Computed values

When Nb2WMn [P4/mmm] is calculated with r²SCAN, the reflectance at 450 nm is 56 %, the reflectance at 550 nm is 62 %, the reflectance at 633 nm is 64 % and the reflectance at 650 nm is 65 %.
When ZrTa2Mn3 intermetallic [P4/mmm, no. 123] is calculated with r²SCAN, the bulk modulus is 209 GPa.
When Ba4CeMn3O12 [R-3m] is calculated with HSE, the max. abs. magnetic moment per Mn atom (within atomic spheres) is 2.58 μB.
We ran r2SCAN+rVV10 on NaIn2NpCl6 [C2/m] and found that its energy above hull (E_hull) is 66 meV per atom, its E_coh per atom is 3.70 eV/atom, its mass per unit volume is 3.97 g/cm3 and its ΔEf with SOC is -1.756 eV/atom.
We ran r²SCAN on La12YCo7 [R-3] and found that its ΔEf is 0.05 eV/atom.
When the palladium indium boride Pd6In2B [P4/mmm, no. 123] is calculated with r²SCAN, the bulk modulus is 157 GPa.
We ran r2SCAN+U on the barium lutetium manganese oxide Ba4LuMn3O12 [R-3m, no. 166] and found that its ΔEf is -2.72 eV/atom.
We ran r2SCAN+rVV10 on GaHCl2 [C2/c] and found that its mean energy of the filled chlorine 3p states measured from the valence band edge is -1.46 eV.
When RbAc2NpO6(O2) [P2/m, no. 10] is calculated with r2SCAN shifted to the HSE06 gap, the calculated optical absorption onset relative to Eg is 0.78 eV, the lowest photon energy with direct absorption coefficient α_dir ≥ 10 μm⁻¹ is 3.31 eV, the optical absorption coefficient for vertical transitions at a wavelength of 589 nm is 0.00 per μm and the photovoltaic efficiency limit of a 0.5 μm film from direct optical transitions is 4.0 %.
We ran r²SCAN on Mg4Pd5In intermetallic [P4/mmm, no. 123] and found that its shortest Mg–Pd bond length is 2.73 Å and its shortest Pd–In bond length is 2.80 Å.
When Fe2NiPt6 intermetallic [Fmmm, no. 69] is calculated with r²SCAN, the modulus of the Fe atomic spin moment with SO coupling is 3.44 μB, the modulus of the Ni atomic spin moment with SO coupling is 1.00 μB, the modulus of the Pt atomic spin moment with SO coupling is 0.40 μB and the net spin magnetisation including spin-orbit coupling is 9.98 μB per formula unit.
When Y4NiSe2S [P2/m, no. 10] is calculated with r²SCAN, the partial DOS of Y 4d states at EF per eV and Y atom is 0.65, the partial DOS of Ni 3d states at EF per eV and Ni atom is 0.28, the partial DOS of Se 4p states at EF per eV and Se atom is 0.082 and the partial DOS of S 3p states at EF per eV and S atom is 0.049.
We ran r²SCAN on the vanadium tungsten aluminum carbide V2W4Al3C3 [C2/c, no. 15] and found that its ⟨q_Bader⟩(V) is 1.09 e, its ⟨q_Bader⟩(W) is 0.16 e, its ⟨q_Bader⟩(Al) is 0.71 e and its ⟨q_Bader⟩(C) is -1.65 e.
When CaLaY2Ru intermetallic [P4/mmm, no. 123] is calculated with r²SCAN, the shear modulus G is 20.0 GPa, the tensile modulus is 52.1 GPa, the Poisson ratio (ν) is 0.30, the mass per unit volume is 4.52 g/cm3, the bulk modulus (K) is 42.8 GPa and the universal elastic anisotropy (AU) is 0.12.
We ran r²SCAN on the strontium rhodium silicide Sr2Rh5Si4 [Fmmm, no. 69] and found that its calculated band gap Eg is 0.00 eV.
We ran r²SCAN on La5ZnSn3 intermetallic [P63/mcm, no. 193] and found that its Sn 5s electron count per atom (filled states) is 1.4, its Sn 5s-band center vs. EF (occupied states) is -6.84 eV, its Sn 5p electron count per atom (filled states) is 3.0 and its Sn 5p-band center vs. EF (occupied states) is -1.50 eV.
When the strontium nickel iridium oxide Sr3NiIrO6 [R-3c, no. 167] is calculated with r2SCAN+U, the Vzz at the Sr nucleus is 3.93 ×10²¹ V/m², the Sr-site field-gradient asymmetry parameter is 0.57, the Sr NQCC (absolute value) is 29.0 MHz, the highest zero-field quadrupole resonance frequency of the Sr nuclei is 4.69 MHz, the Vzz at the Ni nucleus is 6.27 ×10²¹ V/m² and the Ni-site field-gradient asymmetry parameter is 0.55.
We ran r2SCAN+rVV10 on C14H8BrFe2NO6S2 [P-1, no. 2] and found that its shortest H–C bond length is 1.08 Å, its shortest C–O bond length is 1.15 Å, its nearest-neighbour C–C distance is 1.38 Å, its shortest N–C bond length is 1.40 Å, its shortest Fe–C bond length is 1.76 Å and its shortest C–S bond length is 1.86 Å.
When the copper nickel platinum sulfide CuNiPtS4 [Imma, no. 74] is calculated with r²SCAN, the ΔEf is -0.46 eV/atom.
When Bi6GeTe10 [R-3m] is calculated with r2SCAN+rVV10, the elastic modulus c11 is 73.5 GPa, the elastic modulus c12 is 18.4 GPa, the elastic modulus c13 is 19.2 GPa, the elastic modulus c33 is 34.9 GPa, the elastic modulus c44 is 21.3 GPa and the elastic modulus c14 is -10.8 GPa.
We ran r²SCAN on the strontium uranium vanadium sulfide Sr2UVS6 [P-1, no. 2] and found that its conduction-band effective mass is 2.00 mₑ.
When C5H6N3Br [P-1] is calculated with r2SCAN+rVV10, the shortest H–N bond length is 1.02 Å, the shortest C–H bond length is 1.09 Å, the shortest C–N bond length is 1.33 Å, the nearest-neighbour C–C distance is 1.39 Å and the shortest C–Br bond length is 1.89 Å.
We ran r²SCAN on the scandium ruthenium silicide ScRuSi2 [Pnma, no. 62] and found that its cell volume per atom is 15.4 Å³/atom.
When NaBaPS4 [P21/m] is calculated with HSE, the calculated minimum direct band gap is 3.44 eV and the calculated energy gap including spin-orbit interaction is 3.39 eV.